Crystal	System	Functional	Remark	Result
adsorbate-free CoSi2(111) cut to expose an intact Si-Co-Si sandwich layer	C atom (bonded to H and 2 C; one of 2 alike) of intact adsorbed thiophene, surface concentration Γ = 0.91 nm⁻²	PBEsol ΔSCF on r2SCAN+rVV10 geometries	its lab check passed, but had no case like this	C 1s core-level binding energy relative to EF (calibrated against one experimental peak) 284.32 eV
bare (111)-oriented copper surface	C atom (bonded to 3 F, and to Cu of the surface) of intact adsorbed CF3, surface concentration Γ = 1.14 nm⁻²	r2SCAN ΔSCF on r2SCAN+rVV10 geometries	its lab check passed, but had no case like this	C 1s core-level binding energy relative to EF (calibrated against one experimental peak) 289.05 eV
OH-terminated m-HfO2(-111) (terminal OH: 2.3 nm⁻², bridging OH: 2.3 nm⁻²)	C atom (in C5H5Hf; bonded to H, 2 C and Hf; one of 5 alike) of the adsorbed product of the step O-H* + (O)2Hf(C5H5)(NMe2)* → (O)3Hf(C5H5)* + HNMe2 (earlier: HfCp(NMe2)3 binds at O-H and loses NMe2 as HNMe2, then the grafted group loses NMe2 as HNMe2 to another O-H), surface concentration Γ = 0.76 nm⁻²	HSE06 ΔSCF on r2SCAN+rVV10 geometries	its lab check passed, but had no case like this; the product may have lower forms	carbon 1s ionisation energy referred to the adsorbate-free surface's vacuum level after calibration against a single measured line 290.23 eV
bare (111)-oriented iridium surface	C atom (in C2H5; bonded to 3 H and C; one of 2 alike) of the adsorbed product of the step ZnEt* → Zn* + Et* (earlier: ZnEt2 dissociates at its bond to Et), surface concentration Γ = 0.98 nm⁻²	r2SCAN ΔSCF on r2SCAN+rVV10 geometries	its lab check passed, but had no case like this; the product may have lower forms	C 1s core-level binding energy relative to EF (calibrated against one experimental peak) 283.64 eV
silanol-terminated SiO2 (α-cristobalite, (101) face) with 4.9 single ≡Si–OH sites per nm²	C atom (in C9H23Al2O2; bonded to 3 H and Al; one of 3 alike) of the adsorbed product of the step O-SiMe3* + [AlMe2(OiPr)]2 → O-Al2Me3(OiPr)2* + SiMe4 (earlier: SiMe3(NMe2) binds at O-H and loses NMe2 as HNMe2), surface concentration Γ = 0.61 nm⁻²	HSE06 ΔSCF on r2SCAN+rVV10 geometries	its lab check passed, but had no case like this; the product may have lower forms	carbon 1s ionisation energy referred to the adsorbate-free surface's vacuum level after calibration against a single measured line 288.98 eV
bare (0001)-oriented ruthenium surface	C atom (bonded to H, 2 C and Ru; one of 3 alike) of intact adsorbed (2,4-dimethylpentadienyl)(ethylcyclopentadienyl)ruthenium, surface concentration Γ = 0.99 nm⁻²	PBEsol ΔSCF on r2SCAN+rVV10 geometries	its lab check passed, but had no case like this; partly dissociated, with a bond stretched by over 18%	C 1s core-level binding energy relative to EF (calibrated against one experimental peak) 284.68 eV
clean (001) face of TiSi2 in the C54 structure	C atom (bonded to 2 H, C and Al; one of 2 alike) of intact adsorbed AlEt3, surface concentration Γ = 0.64 nm⁻²	r2SCAN ΔSCF on r2SCAN+rVV10 geometries	its lab check passed, but had no case like this; the thin slab distorts; the surface is metastable, as it has a lower form	C 1s core-level binding energy relative to EF (calibrated against one experimental peak) 283.70 eV
bare (110)-oriented molybdenum surface	C atom (bonded to 3 F and C; C-F 1.33 to 1.38 Å, C-C 1.50 Å) of intact adsorbed hexafluoroacetylacetone (enol), surface concentration Γ = 0.89 nm⁻²	PBEsol ΔSCF on r2SCAN+rVV10 geometries	its lab check passed, but had no case like this	C 1s core-level binding energy relative to EF (calibrated against one experimental peak) 291.66 eV
bare a-InGaZnO4	C atom (in C6H15InN; bonded to 2 H and 2 C) of reacted (3-dimethylaminopropyl)dimethylindium (split into C6H15InN (on O) and CH3 (on In)), surface concentration Γ = 0.86 nm⁻²	PBEsol ΔSCF on r2SCAN+rVV10 geometries	its lab check passed, but had no case like this; one small patch, and a learned potential made the glass; other products may be lower	carbon 1s ionisation energy referred to the adsorbate-free surface's vacuum level after calibration against a single measured line 290.80 eV
bare Ge(100), with buckled dimers (p(2×2))	C atom (bonded to H and 2 O) of intact adsorbed HCOOH, coverage 0.78 per nm²	PBEsol ΔSCF on r2SCAN+rVV10 geometries	less sure, as electrons probably drifted into a level that the hole pulls down	carbon 1s ionisation energy referred to the adsorbate-free surface's vacuum level after calibration against a single measured line 293.13 eV
bare RuAl(110)	C atom (in C2CoNO3; bonded to O and Co) of reacted Co(CO)3(NO) (split into C2CoNO3 (on Al and Ru) and CO (on Ru)), coverage 1.00 per nm²	PBEsol ΔSCF on r2SCAN+rVV10 geometries	its lab check passed, but had no case like this; other products may be lower	C 1s core-level binding energy relative to EF (calibrated against one experimental peak) 285.80 eV
Si(100)-(2×1), with one H on each dimer atom	C atom (in C10H10Ni; bonded to H, 2 C and Ni; one of 8 alike) of reacted NiCp2 (inserted into a surface Si-Si bond), coverage 0.85 per nm²	r2SCAN ΔSCF on r2SCAN+rVV10 geometries	its lab check passed, but had no case like this; other products may be lower	carbon 1s ionisation energy referred to the adsorbate-free surface's vacuum level after calibration against a single measured line 289.23 eV
a-Si3N4 with 4.3 NH2 sites and 4.3 NH sites per nm² of surface	C atom (in C6MoO6; bonded to O and Mo, and to N of the surface) of reacted Mo(CO)6 (turned into C6H2MoNO6 (with NH2 from the slab, on Si)), surface concentration Γ = 0.86 nm⁻²	HSE06 ΔSCF on r2SCAN+rVV10 geometries	its lab check passed, but had no case like this; one small patch, and a learned potential made the glass; the surface is metastable, as it has a lower form; other products may be lower; less sure, as electrons probably drifted into a level that the hole pulls down	carbon 1s ionisation energy referred to the adsorbate-free surface's vacuum level after calibration against a single measured line 291.29 eV
bare (100) face of MgO	C atom (bonded to H and 2 C; one of 5 alike) of intact adsorbed aniline, surface concentration Γ = 0.71 nm⁻²	HSE06 ΔSCF on r2SCAN+rVV10 geometries	-	carbon 1s ionisation energy referred to the adsorbate-free surface's vacuum level after calibration against a single measured line 289.67 eV
amorphous Al2O3 surface at a coverage of 7.2 OH per nm²	C atom (bonded to 2 H, C and Ga; one of 3 alike) of intact adsorbed GaEt3, surface concentration Γ = 0.90 nm⁻²	r2SCAN ΔSCF on r2SCAN+rVV10 geometries	its lab check passed, but had no case like this; one small patch, and a learned potential made the glass; the surface is metastable, as it has a lower form	carbon 1s ionisation energy referred to the adsorbate-free surface's vacuum level after calibration against a single measured line 288.33 eV
hydroxyl-covered monoclinic ZrO2(-111) with a bridging OH density of 4.5 × 10¹⁴ cm⁻²	C atom (bonded to 3 H and Si; one of 3 alike) of intact adsorbed SiMe3Cl, surface concentration Γ = 0.75 nm⁻²	r2SCAN ΔSCF on r2SCAN+rVV10 geometries	its lab check passed, but had no case like this; at best metastable, as a reacted form is lower	carbon 1s ionisation energy referred to the adsorbate-free surface's vacuum level after calibration against a single measured line 289.85 eV
gaseous ethylenediamine	C atom (bonded to 2 H, N and C; one of 2 alike), isolated molecule	RPBE ΔSCF on r2SCAN+rVV10 geometries	-	C 1s ionization potential (IP, relative to vacuum, aligned to one experimental line) 291.25 eV; shift in C 1s core ionisation energy relative to carbon attached to 4 H in CH4 gas 0.41 eV
bare W(110)	C atom (in C8H13Pt; bonded to 3 H and Pt) of reacted Pt(MeCp)Me3 (split into C8H13Pt (on W) and CH3 (on W)), coverage 0.88 per nm²	PBEsol ΔSCF on r2SCAN+rVV10 geometries	its lab check passed, but had no case like this; other products may be lower	C 1s core-level binding energy relative to EF (calibrated against one experimental peak) 283.39 eV
monoclinic HfO2(001) between TaC(001) electrodes	C atom (bonded to 1 Hf at 2.23 Å and 5 Ta at 2.23 to 2.41 Å; in the electrode's outer plane) in a stack	PBEsol ΔSCF on r2SCAN geometries	atoms' shifts narrowly missed their lab check; one small model of the interface	C 1s core-level binding energy referenced to EF and calibrated against one experimental peak 283.19 eV; ΔEB(C 1s) relative to the mean line inside the electrode -0.15 eV; initial-state contribution to the C 1s core-level shift relative to the mean line inside the electrode -0.14 eV; final-state contribution to the C 1s core-level shift relative to the mean line inside the electrode -0.01 eV
gaseous bis(dimethylamino)silane (SiH2(NMe2)2)	C atom (bonded to 3 H and N; one of 4 alike), free molecule	RPBE ΔSCF on r2SCAN+rVV10 geometries	-	C 1s ionization potential (IP, relative to vacuum, aligned to one experimental line) 291.18 eV; shift in C 1s core ionisation energy relative to carbon attached to 4 H in CH4 gas 0.34 eV
gaseous tetrakis(dimethylamido)molybdenum (Mo(NMe2)4)	C atom (bonded to 3 H and N; one of 8 alike), free molecule	PBEsol ΔSCF on r2SCAN+rVV10 geometries	its lab check passed, but lacked some of these elements	C 1s ionization potential (IP, relative to vacuum, aligned to one experimental line) 290.54 eV; shift in C 1s core ionisation energy relative to carbon attached to 4 H in CH4 gas -0.30 eV
clean p(2×2)-reconstructed Si0.5Ge0.5(100) surface with asymmetric dimers	C atom (bonded to H and 2 C; one of 3 alike) of intact adsorbed pyridine, surface concentration Γ = 0.82 nm⁻²	HSE06 ΔSCF on r2SCAN+rVV10 geometries	one random arrangement of the alloy; less sure, as electrons probably drifted into a level that the hole pulls down	carbon 1s ionisation energy referred to the adsorbate-free surface's vacuum level after calibration against a single measured line 290.58 eV
bare AlN(10-10)	C atom (bonded to 3 H and Al, and to Al of the surface) of intact adsorbed AlMe2Cl, coverage 1.08 per nm²	HSE06 ΔSCF on r2SCAN+rVV10 geometries	its lab check passed, but had no case like this; at best metastable, as a reacted form is lower	carbon 1s ionisation energy referred to the adsorbate-free surface's vacuum level after calibration against a single measured line 289.30 eV
gaseous tetraisopropoxohafnium (Hf(OiPr)4)	C atom (bonded to H, O and 2 C; one of 4 alike), isolated molecule	r2SCAN ΔSCF on r2SCAN+rVV10 geometries	its lab check passed, but lacked some of these elements	C 1s ionization potential (IP, relative to vacuum, aligned to one experimental line) 291.78 eV; shift in C 1s core ionisation energy relative to carbon attached to 4 H in CH4 gas 0.94 eV; C 1s BE shift, initial-state part (reference: C bonded to 4 H in gas-phase CH4) 1.95 eV; final-state component ΔE_final of the C 1s shift from C bonded to 4 H in CH4 gas -1.01 eV